crystal & system & theory & remark & initial-state chemical shift of the Zn 1s binding energy from its mean in the defect-free film [eV] & Zn 1s BE shift (initial state only, same atom, defective minus pristine) [eV] \\
\hline
amorphous Ga-Zn-O with Ga:Zn = 1:2 & Zn atom (neighbours O at 1.96, 1.97, 2.02 and 2.06 Å; nearest metal Zn at 2.86 Å; 3.05 Å from the defect) at interstitial H (charge +1; as a hydroxyl; nearest metals Zn at 2.3 Å, Zn at 2.4 Å, Ga at 2.6 Å, Zn at 2.7 Å and Zn at 3.1 Å) & r²SCAN & not checked against measurements; a learned potential made the glass; includes a lasting rearrangement of the glass; without the cell's charged background, about 0.2 eV higher per unit of positive charge; with the core hole its sign may differ & 0.17 & 0.20 \\
amorphous Ga-Zn oxide (Ga:Zn = 1:5) & Zn atom (bonded to 4 O; 3.15 Å from the defect) at an O vacancy (charge 0; the missing O was bonded to 1 Ga and 3 Zn; nearest metals Ga at 1.5 Å, Zn at 1.6 Å, Zn at 2.7 Å, Zn at 2.8 Å and Zn at 3.1 Å) & r²SCAN & not checked against measurements; a learned potential made the glass; with the core hole its sign may differ & -0.50 & -0.14 \\
amorphous Ga-Zn-O with Ga:Zn = 2:1 & Zn atom (bonded to 4 O; 3.35 Å from the defect) at interstitial H (charge -1; as a hydroxyl; nearest metals Ga at 2.5 Å, Ga at 2.5 Å, Ga at 2.6 Å, Ga at 3.0 Å and Ga at 3.1 Å) & r²SCAN & not checked against measurements; a learned potential made the glass; metals trap two of the electrons; includes a lasting rearrangement of the glass; without the cell's charged background, about 0.2 eV higher per unit of positive charge; with the core hole its sign may differ & -0.24 & -0.16 \\
amorphous In-Zn-O with In:Zn = 1:3 & Zn atom (bonded to 4 O; 3.49 Å from the defect) at an O vacancy holding two H (charge 0; as two H on metals; the missing O was bonded to 3 In and 1 Zn; nearest metals In at 1.7 Å, Zn at 2.3 Å, In at 2.4 Å, In at 2.7 Å and In at 3.6 Å) & r²SCAN & not checked against measurements; a learned potential made the glass; with the core hole its sign may differ & 0.02 & 0.15 \\